amorphous InGaZnO4 with 6.9 OH per nm², reaction O-InCl2* + H2O → O-InCl(OH)* + HCl (co-reactant's ligand exchange; following O-H* + InCl3 → O-InCl2* + HCl; the grafted In is bonded to three O of the surface), 1.16 nm² cell by r²SCAN+rVV10 (remark: this method missed its lab check on barriers; a higher saddle may lie on the way; a lower path may exist; no saddle was found; one patch of a glass that a learned potential made) → activation barrier (from the adsorbed state) 1.72 eV
clean C54-TiSi2(001), reaction MoO2Cl2 → MoO2Cl* + Cl* at a full inhibitor layer of ethanol (bound by EtOH → C2H5O* + H*; 5.1 per nm²), less one molecule per cell,, 1.57 nm² supercell, gas pressure 10 Pa by transition-state theory on optB88-vdW//r²SCAN+rVV10 (remark: not checked against measurements; an unconfirmed saddle; other bonds change too; the inhibitors move aside, over an unknown barrier; the slab has a lower form; with estimated vibrations) → Arrhenius activation energy of the reaction from the adsorbed state (400 °C) 0.79 eV, log10 of the rate constant of the reaction from the adsorbed state in s⁻¹ (400 °C) 7.3, log10 of the reverse rate constant in s⁻¹ (400 °C) 3.7, log10 of the forward rate per site in s⁻¹, ignoring the reverse reaction (400 °C) 4.2
hydrogenated amorphous silicon carbide (SiC:H) with 42% H (modelled as Si40C44H60), reaction Si-CH3 + H2O → Si-OH + CH4 of one molecule with one Si-CH3 bond, at one 1.85 Å bond picked for a low transition state, with the attacked Si bonded to 4 C, and the leaving C to 3 H and 1 Si at angles of 105°, 111° and 116° to the bond by r²SCAN+rVV10 (remark: this method missed its lab check on reaction energies; the glass is a bond-switching model) → free energy of reaction (each gas at 1 bar, with the by-product removed to the gas, 25 °C) -1.36 eV, free energy of reaction (each gas at 1 bar, with the by-product removed to the gas, 400 °C) -1.33 eV, free energy of reaction (each gas at 1 bar, with the by-product removed to the gas, 900 °C) -1.29 eV
CoF3 + F⁺ + 2e⁻ channel in the electron ionization of gas-phase CoF4 by B2GP-PLYP-D3(BJ)//ωB97X-D3(BJ) (remark: not checked against measurements) → thermochemical threshold energy at 0 K 19.10 eV
CsCl-type RhZn by r²SCAN (remark: not checked against measurements) → squared Drude plasma energy 53.2 eV²
α-Al2O3 in R-3c, interstitial H next to interstitial O, in its lowest form at each charge by r²SCAN (remark: not checked against measurements) → lowest principal value of the elastic dipole (positive if it expands the crystal) (charge +1, Fermi level at the valence band top) 10.9 eV, middle principal value of the elastic dipole (positive if it expands the crystal) (charge +1, Fermi level at the valence band top) 17.5 eV, highest principal value of the elastic dipole (positive if it expands the crystal) (charge +1, Fermi level at the valence band top) 25.1 eV
Mg-substituted Cu(100) (one host atom replaced in the top layer) by RPBE on rescaled rev-vdW-DF2 geometries (remark: the same calculation in rev-vdW-DF2 missed its lab check on pure metals) → substitution energy (Mg taken from solid Mg, Cu returned to solid Cu) -0.56 eV, segregation energy (from the like site 5.4 Å deep, negative if this site is favored) -0.43 eV
a-Si3N4 with 4.3 NH2/nm² and 4.3 NH/nm², reaction N-H* + HfCl4 → N-HfCl3* + HCl at a full inhibitor layer of dichlorodimethylsilane (bound by SiMe2Cl2 + H* → SiC2H6Cl* + HCl; 2.6 per nm²), supercell area of 1.16 nm² by r²SCAN+rVV10 (remark: one patch of a glass that a learned potential made; the slab has a lower form) → Bader charge of the reacting N atom at the transition state -1.72 e, Bader charge of the reacting H atom at the transition state 0.43 e, Bader charge of the reacting Hf atom at the transition state 2.52 e, Bader charge of the reacting Cl atom at the transition state -0.58 e
HfZrO4 in Pc, Si on Hf's site next to a vacancy of Zr, polar orthorhombic phase, Hf and Zr in alternate (001) planes, charge -4, C1 symmetry, local vibrational mode: the 3rd highest of 4, mostly of atoms other than the defect's Si by RPBE at r²SCAN's lattice (remark: its lab check passed, but had no case like this) → harmonic wavenumber 815 cm-1
quartz (silicon dioxide) in P3221, (H_i–Al_Si) defect complex, charge +1, spin 1/2, about C1 symmetry, nucleus: O with 1 Si at 1.61 Å and 1 Al at 1.69 Å, 2.65 Å from the atom with the most spin by r²SCAN on HSE06 geometries (remark: HSE06, which gave the structure, may spread the hole too far; in a test radical the isotropic part was over 25% off the all-electron value) → isotropic ¹⁷O hyperfine coupling a -24.0 MHz, axial ¹⁷O hyperfine coupling b (A∥ = a + 2b) -36.4 MHz
the gas-phase dissociative electron attachment e⁻ + AuF3 → AuF2 + F⁻ by r²SCAN-D4//ωB97X-D3(BJ) (remark: not checked against measurements) → thermochemical threshold energy at 0 K -1.45 eV
Kr–Ru pair (neutral atoms, isolated), head-on approach along the lowest potential curve found, at the stated c.m. energy by scalar-relativistic LDA (remark: not checked against measurements) → distance of closest approach (at 1 eV) 2.039 Å, distance of closest approach (at 3 eV) 1.875 Å, distance of closest approach (at 10 eV) 1.645 Å, distance of closest approach (at 30 eV) 1.403 Å, distance of closest approach (at 100 eV) 1.134 Å, distance of closest approach (at 300 eV) 0.897 Å
gaseous SeOCl, name: chlorooxoselenium by PBE0-D3(BJ)//ωB97X-D3(BJ) (remark: this method's mean absolute error is over its lab check's limit; a ground state's spin is unsure) → adiabatic electron affinity 2.04 eV
Ge(100)(2×1) with two H atoms per dimer (one on each Ge), etch step (*Ge)2(*GeH)GeH + HF(g) + H2O(g) → (*Ge)2(*GeH)GeF + H2(g) + H2O(g) (HF replacing H, with H2O as the proton's relay), in-plane cell area of 1.28 nm² by HSE06-D3(BJ)//r²SCAN+rVV10 (remark: its k-points omit Γ, so the gap may be too wide) → lowest unoccupied level of the slab (after the step, with any gaseous product gone, relative to vacuum) -3.66 eV
a-HfO2/a-In2O3 interface with a nearby oxygen vacancy, 5.4 Å into the amorphous HfO2 from interface 1, total charge +1, reaction: H in the O vacancy → the vacancy + H on a nearby anion by r²SCAN + transition-state theory with a kT/h prefactor (remark: one path at one site in one model; not checked against measurements) → log10 of the zero-point-corrected forward rate per second (at 125 °C) -16.9, log10 of the zero-point-corrected forward rate per second (at 400 °C) -4.5
CCHC on Co(0001) by rev-vdW-DF2 (remark: this method missed its lab check) → formation energy (against CH4(g) and H2(g)) 4.09 eV
gas-phase reaction MoCl5 + SiH3NHSiH3 → Mo(N(SiH3)2)Cl4 + HCl, second reactant: a molecular model of an imide bridge; surface modeled: silicon nitride by ωB97X-D3(BJ) (ωB97X-V for some structures) → activation entropy at 298 K and 1 bar (from separated reactants, doublet path) -205.5 J/(mol K), zero-point contribution to the activation enthalpy (from separated reactants, doublet path) -8.0 kJ/mol
incorporated water (one molecule, as H2O or two hydroxyls) in amorphous In-Ga-Zn-O with [In]:[Ga]:[Zn] = 5:1:3, at a site beside a void where it rests at charge 0 as two hydroxyls, with O bonded to Zn at 2.03 Å, In at 2.22 Å, In at 2.31 Å, and O bonded to In at 2.13 Å, In at 2.16 Å, In at 2.43 Å, Fermi level at the conduction band minimum, against water vapour by HSE (remark: a learned potential made the glass; not checked against measurements, and a related check on crystals missed; without dispersion; one site in one model) → formation energy (charge 0) -1.29 eV
S_W defect in freestanding single-layer 2H-WS2 at −2% biaxial strain by r²SCAN+rVV10 → most stable charge with Fermi level in mid gap 0.00 e
metal-ferroelectric-metal stack of (001)-oriented Pca2_1 ZrO2 and Si-terminated CoSi2(001) at zero bias, 8 cation planes in the film, lattice mismatch taken up by straining the CaF2-type CoSi2, sharp-interface monodomain model, polarization relative to the cubic fluorite parent by r²SCAN+rVV10 (remark: not checked against measurements) → lower principal strain of the electrode to fit the film (positive if tensile) -4.7 %, higher principal strain of the electrode to fit the film (positive if tensile) -0.7 %
reaction Sc(cyclo[C(CH2)CHCHCHCH])* → Sc* + cyclo[C(CH2)CHCHCHCH]* on Al/Sc-terminated Al3Sc(111) precovered with 12.1 N per nm², A = 1.16 nm² by rev-vdW-DF2 (remark: the layer has a lower arrangement that the search missed; the surface itself rearranges; counts from the reactant's rearranged layer; the top may be too high, as its layer is in a higher form than the reactant's; may include a further rebuilding of the surface) → Sc-C distance in the transition state (breaking bond) 2.70 Å, magnitude of the transition state's imaginary frequency (rigid slab) 58 cm-1, net Bader charge on the adsorbate in the transition state 0.01 e, zero-point correction to the forward barrier -0.05 eV
Mg-Nb co-doped h-BN-like GaN (8.33% Mg, 4.17% Nb of cation sites), constrained to be planar, σ = 0, single SQS configuration, Ga42Mg4Nb2N48 by r²SCAN (remark: not checked against measurements) → energy relative to the wurtzite phase 396.2 meV per formula unit
C14 WBe2, r²SCAN geometry by PBEsol + Boltzmann transport with a constant relaxation time (remark: the same calculation in r2SCAN missed its lab check on Hall coefficients for a constant mean free path; the mean Hall coefficient's sign depends on the scattering that is assumed) → ordinary weak-field Hall coefficient at 295 K (negative if electron-like) (field along a) -4.69 ×10⁻¹⁰ m³/C, ordinary weak-field Hall coefficient at 295 K (negative if electron-like) (field along c) 0.645 ×10⁻¹⁰ m³/C, ordinary weak-field Hall coefficient at 295 K (negative if electron-like) (averaged over directions) -2.91 ×10⁻¹⁰ m³/C
B-tantalum(V) oxide, Fe_i by DD-RSH-CAM (remark: a lower state may be missing; less sure for a partly filled d or f shell; a charge may not be stable; this method missed its lab check) → transition level above valence band (+2/+1) 5.09 eV, transition level below conduction band (+2/+1) 0.56 eV, transition level above valence band (+1/0) 5.26 eV, transition level below conduction band (+1/0) 0.39 eV